Simulation summary

- Ge2Si2C in Cm, (010) surface, 3.6 Å film: PBEsol surface energy 1.0 J/m²
- 9R-BaO$_3$Ru, Cd on the Ru site (CdRu) (site 2 of 2), substitution level 1/6: PBEsol substitution energy 1.2 eV
- L12 MnPt3 in Pm-3m, (311) surface, 3.5 Å film: LDA work function 5.1 eV
- Fr4K2I3Cl3 in P-3m1: r2SCAN hole mass (harmonic mean over directions) 2.695 m_e, shear modulus (Hill average) 5.35 GPa, Young's modulus (Hill average) 14.00 GPa, elastic constant C11 17.88 GPa, elastic constant C12 7.50 GPa, elastic constant C13 10.54 GPa
- AgInO$_8$Se$_2$ in C2/m, neutral Se self-interstitial (Se$_{\mathrm{i}}$), periodic cell with 36 atoms: evGW0@PBEsol theoretical widest gap near the Fermi level 3.523 eV, theoretical gap between filled and empty levels 3.523 eV
- BrIPb in R-3m: HSE06 theoretical widest gap near the Fermi level 2.809 eV, theoretical gap between filled and empty levels 2.809 eV
- AgGeLaTe$_3$ in P2$_1$/m, neutral Te-on-Ge antisite defect (TeGe), 24-atom supercell, referenced to the pure elements: r2SCAN formation energy 1.3 eV
- Nb3TeCl7, neutral Cl vacancy (site 3 of 3) in a sheet, 33-atom cell: LDA (remark: doubtful) ionization potential 5.1 eV
- AlNiRhY$_2$(100) surface in Imm2, film thickness 8.2 Å: r2SCAN+rVV10 work function 3.6 eV
- Nb2MoSe2Te4 in P3m1, S substituting for Se (site 1 of 2), 1 in 8: MS-B86bl (remark: doubtful: the cells may differ in a second way, such as a distortion that only some of them made, so their differences needn't come from the stated change) density of states within about 0.4 eV of the Fermi level 0.630 states/eV per atom
- CoRhSi$_2$Sr in I-4m2, Sn on the Si site (SnSi), substitution level 1/10: vdW-DF3-opt2 density of states within about 0.4 eV of the Fermi level 0.465 states/eV per atom
- Ga$_2$Se$_5$ in C2/m, free-standing 2D crystal, number of layers: 1: r2SCAN+D3(BJ) cleavage energy 0.3 J/m²
- Cu2InGaSe2Te2 in C2, (100) surface, 5.9 Å film: PBEsol+D3 theoretical smallest direct gap 1.004 eV
- Al$_8$IrRh$_5$ in P2/m: r2SCAN formation energy -1.0 eV per atom
- NiSi$_4$Ti in C2/m, neutral Ni vacancy defect (VNi), periodic cell with 36 atoms: HSE06 density of states within about 0.4 eV of the Fermi level 0.267 states/eV per atom
- W4STe7 in Cm, neutral W vacancy (site 2 of 4), 24-atom cell, from the pure elements: PET-OMAD-S (machine-learned potential) (remark: doubtful: it includes the strain energy of another functional's geometry) formation energy 2.2 eV